{"compound": "Cu", "space_group": "Fm-3m", "system": "Ti-F pair (Ti on Cu's site and F on Cu's site), 108-site supercell, 4.43 Å apart, on lattice sites 4.37 Å apart, sharing 1 host neighbour", "method": "DFT-r2SCAN", "shortest F-Cu interatomic distance [Å]": 2.20, "displacement of F from the ideal lattice site [Å]": 0.44}